Simulation summary

Formula	Space group	System	experimental value	Theory	Remark	Result
zincblende ZnS	#216	at 1.5 gigapascals	ZnS (sphalerite, F-43m) at ambient pressure: band gap 3.6 eV	WC	-	theoretical minimum direct band gap 2.122 eV
KS3Br	#160	-	-	SevenNet-l3i5 (machine-learned potential)	-	atomic volume 33.4 A^3/atom
CdI2	R-3m	-	-	PBE+D3(BJ)	without LO-TO splitting	highest-frequency Γ mode without LO–TO splitting 133 1/cm
AlB2-type MgB2	P6/mmm	at 5 GPa	-	LDA	without LO-TO splitting	highest-frequency Γ mode without LO–TO splitting 722 1/cm
TiW3	#65	-	-	r2SCAN	-	atomic volume 15.9 A^3/atom
ZrTaC2	#123	-	-	r2SCAN	-	basal-plane resistivity scaling figure of merit (ρ_0λ) 10.43 10⁻¹⁶ Ω m²; ρλ along the c-axis 9.251 10⁻¹⁶ Ω m²
Mg3ZnO4	#123	(001) plane strained biaxially by -1.6%	-	PBEsol	-	polycrystalline shear modulus in the Voigt-Reuss-Hill approximation 115.6 GPa; polycrystalline Young's modulus (Hill) 285.3 GPa; elastic stiffness c11 368.1 GPa; elastic stiffness c12 93.74 GPa; elastic stiffness c13 109.1 GPa
MgZn2O3	#139	uniaxial strain ε = -0.75% along [001]	-	PBEsol	-	lowest zone-center optical phonon frequency (negative if imaginary) 126.2 1/cm; average κ_L at 300 K 11.94 W/m·K; mean phonon thermal conductivity κ_ph at 300 K, excluding phonon-isotope scattering 12.10 W/m·K
matlockite-type SrFBr	#129	-	-	HSE06	-	theoretical energy gap 6.44 eV
TaHf2N3	#187	-	-	PBEsol	-	density 14.20 g/cc; mean distance to the closest neighbouring atom 2.239 angstrom; a-axis lattice constant 3.009 angstrom; length of lattice vector c 8.647 angstrom; mean Hf-site bond distance (CN = 6) 2.278 angstrom
α-CsHF2	#140	-	-	r2SCAN	-	theoretical energy gap 7.36 eV
rutile SnO2	-	(001) biaxial strain, ε_∥ = +3%, ε_⊥ = 0	-	PET-MAD-S 1.6 (machine-learned potential)	-	strain energy per atom 25.45 meV atom⁻¹; mean biaxial stress (tension positive) 10.29 GPa
BAl3As4	R3m	-	-	HSE06+D3(BJ)	-	theoretical minimum direct band gap 1.091 eV
InBNAs	R3m	-	-	r2SCAN	-	atomic volume 13.6 A^3/atom
B2AsSb	#115	-	-	PBE0	-	theoretical minimum direct band gap 2.181 eV
A15 Mo3Ge	-	-	-	MACE-MPA-0 (machine-learned potential)	-	atomic volume 15.3 A^3/atom